Q: What does HSE06 give for the Mg-Zr-Zn-Cu compound Mg9Zr3Zn2Cu22 in P31m (two widely spaced dopants)?
A: The density of states within about 0.4 eV of the Fermi level is 0.335 states/eV per atom.

Task: estimate the optB88-vdW+SOC result for an As substitutional on S (AsS) (5-fold site) in yttrium sulfide Y2S3 in Pnma (8.33% As doping).
Answer: net spin moment of the cell 0.986 μB, largest spin moment on one atom 0.276 μB and largest orbital moment on one atom, in size 0.018 μB

Task: estimate the PBEsol result for the (110) facet of Co-Pt-Ni compound CoPtNi2 in P4mm (5.5 Å slab).
Answer: density of states within about 0.2 eV of the Fermi level 1.491 states/eV per atom, spin polarisation near the Fermi level -67.67 % and largest spin moment on one atom 1.989 μB

Q: What does PBEsol give for a (11-20)-oriented film of barium yttrium zinc germanide BaYZn2Ge2 (thickness t ≈ 8 Å (ordered-cell indices), Hg substitution at the outermost Zn sites)?
A: The density of states within about 0.2 eV of the Fermi level is 0.656 states/eV per atom.

Q: What does HSE06 give for a Na substitutional on Si (NaSi) in L12 Ni3Si (1/8 substitution) (remark: doubtful: the cells may be in different spin or electronic states, so their differences needn't come from the stated change)?
A: The density of states within about 0.4 eV of the Fermi level is 0.194 states/eV per atom.

Task: estimate the HSE06 result for a neutral At-on-Zn antisite defect (AtZn) in ZnAt2 in I-42d (30-site supercell, μ_Zn at the Zn-rich limit).
Answer: defect formation energy 4.33 eV

Q: What does LDA give for a neutral missing In atom (VIn) (site 3 of 3) in yttrium scandium indium nitride YSc2In3N6 in Pmm2 (relative to the pure elements, supercell of 24 atoms) (remark: doubtful: it includes the strain energy of another functional's geometry)?
A: The defect formation energy is 4.40 eV.

Q: What does PBEsol give for the (101) facet of Sc-Pd-Ni compound Sc3PdNi2 in P4/mmm (12.0 Å slab)?
A: The density of states within about 0.2 eV of the Fermi level is 0.741 states/eV per atom.

Q: What does optB86b-vdW give for the zinc zirconium fluoride Zn2ZrF8 in C2/m (remark: doubtful: it includes the strain energy of another functional's geometry)?
A: The energy of formation is -3.01 eV per atom.

Task: estimate the PBEsol result for the Fe-Pb compound FePb2 in I4/mcm.
Answer: energy of formation 0.28 eV per atom

Task: estimate the PBEsol result for a Mn substitutional on Cu (MnCu) in lautite (CuAsS) (1/8 substitution).
Answer: density of states within about 0.4 eV of the Fermi level 0.215 states/eV per atom, spin polarisation near the Fermi level -38.73 %, net spin moment of the cell 4.077 μB and largest spin moment on one atom 3.465 μB

Task: estimate the LDA result for the Ag-Ga compound AgGa7 in Fm-3m (remark: doubtful).
Answer: density of states within about 0.4 eV of the Fermi level 0.411 states/eV per atom

Task: estimate the PET-OMat-S (machine-learned potential) result for a neutral Pt vacancy (next to 10 Ni and 2 Pt) in Pt3Ni5 in Cmmm (32-atom cell, Pt-rich).
Answer: defect formation energy 1.75 eV

Q: What does r2SCAN+SOC give for the (010) facet of Ir-Rh-In compound IrRh2In3 in Cmmm (6.6 Å slab)?
A: The density of states within about 0.2 eV of the Fermi level is 0.663 states/eV per atom.

Task: estimate the PBEsol+U result for a Mn substitutional on Li (MnLi) in tavorite-type LiNiSO4F (1/4 substitution) (remark: doubtful: the moment doesn't fit the electron count, so bands are partly filled on this k-mesh).
Answer: net spin moment of the cell 5.067 μB and largest spin moment on one atom 4.716 μB

Task: estimate the TM result for the (001) facet of Pd-Cu compound PdCu2 in I4/mmm (17.8 Å slab) (remark: doubtful: it includes the strain energy of another functional's geometry).
Answer: surface energy 2.20 J/m²

Task: estimate the rVV10 result for the iron lead oxide FePbO3 in R-3 (remark: doubtful).
Answer: energy of formation -1.35 eV per atom

Q: What does HSE06 give for a Bi substitutional on Te (BiTe) in In4TeS3 in Pm (1/4 substitution)?
A: The calculated widest gap near the Fermi level is 0.759 eV and the calculated gap between filled and empty levels is 0.000 eV.

Q: What does MACE-MPA-0 (machine-learned potential) give for the lanthanum lithium bismuth antimonide La3Li3Bi2Sb2 in I-4?
A: The energy of formation is -0.80 eV per atom.

Task: estimate the PBEsol result for the Pt-Ag-Zn compound Pt5AgZn6 in Cmmm.
Answer: density of states within about 0.4 eV of the Fermi level 0.220 states/eV per atom

Task: estimate the optB88-vdW result for a neutral missing Se atom (VSe) (next to 6 In) in indium bismuth selenide In2Bi2Se5 in P-3m1 (relative to the pure elements, supercell of 36 atoms) (remark: doubtful: it includes the strain energy of another functional's geometry).
Answer: defect formation energy 1.29 eV

Q: What does r²SCAN give for the (010) facet of gold silver germanide Au6Ag5Ge in C2/m (13.0 Å slab)?
A: The density of states within about 0.2 eV of the Fermi level is 0.275 states/eV per atom.

Task: estimate the PET-OMat-S (machine-learned potential) result for the manganese silicide Mn5Si in P-62m.
Answer: elastic constant C44 59.43 GPa, Poisson's ratio (Hill average) 0.304, longitudinal speed of sound in a polycrystal 5.430 km/s, transverse speed of sound in a polycrystal 2.880 km/s and elastic Debye temperature 430.8 K

Task: estimate the SCAN+rVV10 result for the (001) surface of BaAs2P in C2/m (13.5 Å film).
Answer: ionization potential 3.91 eV